Simulation summary

crystal, symmetry, case, theory, remark, result
tetragonal BeO, "P4_2/mnm, no. 136", -2% uniaxial strain along [100], r²SCAN-L, -, electron effective mass 0.60 m_e
rhombohedral FH6NSi, "R3m, no. 160", -, rev-vdW-DF2, -, average volume per atom 10.2 Å³/atom
orthorhombic Hf2O8SiTi, "Cmm2, no. 35", -3% biaxial strain in the (001) plane, SevenNet-0 (machine-learned potential), -, average volume per atom 10.6 Å³/atom
rhombohedral Al5As4B2Bi3, "R3m, no. 160", at 2 GPa, SCAN+rVV10, -, density of states within about 0.4 eV of the Fermi energy 0.127 states/eV per atom
monoclinic MnO4, "P2/m, no. 10", spins alternating (010) planes, HSE06+D3(BJ), -, calculated electronic band gap 0.00 eV
PbGeS2O8, R-3m, -, r²SCAN0, -, calculated electronic band gap 5.27 eV
cubic CuRhSnTi, "F-43m, no. 216", -, HSE06, doubtful: the gap is so narrow that the bands may be inverted, electron effective mass 1.17 m_e
Ti2MoN3, Immm, at 12 GPa, LDA, -, average volume per atom 9.0 Å³/atom
hexagonal BaGe3O4, "P-62c, no. 190", +0.8% biaxial strain in the (10-10) plane, HSE06, -, calculated smallest direct gap 3.126 eV
tetragonal Ge4MnTe5, "I4, no. 79", -, PBEsol+DMFT, not the ground state, calculated electronic band gap 0.69 eV
monoclinic C3H9Br2ISe, "C2/c, no. 15", -, PBEsol, -, average Se-site bond length (3 nearest neighbors) 1.933 Å
In2BP2As, Cm, -, PET-MAD-S 1.6 (machine-learned potential), -, wavenumber of the lowest-lying optical phonon at the Brillouin zone centre (negative if imaginary) 66.06 1/cm